Computed values

Q: What does HSE12 give for alpha-Pt2Si ((100) biaxial strain, ε = -2.4%)?
A: The density of states within about 0.2 eV of the Fermi level is 0.212 states/eV per atom, the mean Fermi velocity is 11.77 10⁵ m/s, the energy relative to the unstrained cell is 18.00 meV/atom and the mean in-plane stress, positive in tension is -7.661 GPa.

Task: estimate the PBEsol result for Co2 Ni1 Ti1 in P4/mmm, #123.
Answer: density of states within about 0.2 eV of the Fermi level 0.934 states/eV per atom, mean Fermi velocity 2.384 10⁵ m/s, spin polarisation near the Fermi level -53.96 %, shear modulus (Hill average) 108.2 GPa, Young's modulus (Hill average) 278.2 GPa and elastic constant C11 309.1 GPa

Q: What does r2SCAN give for H1 Mg1 P1 Ra1 in P3m1, #156 (+1% biaxial strain parallel to (0001), zero out-of-plane strain)?
A: The mean distance to the nearest neighbour is 2.280 Å, the shortest distance from Mg to its first shell of neighbours is 1.906 Å and the longest distance from Mg to its first shell of neighbours is 1.906 Å.

Task: estimate the r2SCAN result for Ca1 Ir2 Pb1 Si1 in I4mm, #107.
Answer: density 11.04 g/cm³, mean distance to the nearest neighbour 2.577 Å, lattice constant a 4.203 Å, lattice constant c 11.23 Å and mean distance from the Pb site to its 5 nearest neighbours 2.757 Å

Q: What does HSE06 give for Al2 As6 B1 Ga3 in P3m1, #156 ((0001) biaxial strain, ε = -0.8%)?
A: The calculated smallest direct gap is 0.741 eV, the energy relative to the unstrained cell is 1.536 meV/atom and the mean in-plane stress, positive in tension is -1.456 GPa.

Q: What does PBEsol+D3 give for antiperovskite Sr3SnO (uniaxial [001] strain of +1.6%) (remark: without LO-TO splitting)?
A: The top optical phonon is 276 cm⁻¹.

Task: estimate the PBEsol result for LiPbAs in P4/nmm.
Answer: density 7.466 g/cm³, mean distance to the nearest neighbour 2.753 Å, lattice constant a 4.411 Å, lattice constant c 6.608 Å and mean distance from the As site to its 9 nearest neighbours 2.932 Å

Task: estimate the r2SCAN result for BaSrPF in P4/nmm (remark: without LO-TO splitting).
Answer: top optical phonon 244 cm⁻¹

Q: What does MACE-MPA-0 (machine-learned potential) give for Cu1 Hg1 Li1 S4 Sn1 in I-4, #82?
A: The volume is 22.7 Å³ per atom.

Q: What does optB88-vdW give for CaVB4 in P6/mmm?
A: The energy of formation is -0.51 eV per atom.

Q: What does HSE06 give for Cd1 In2 N4 Si1 in I-42m, #121?
A: The calculated smallest direct gap is 2.045 eV and the hole mass (harmonic mean over directions) is 0.923 m_e.

Task: estimate the r2SCAN+SOC result for Ag3 Mo2 Pt3 in Amm2, #38.
Answer: energy of formation 0.25 eV per atom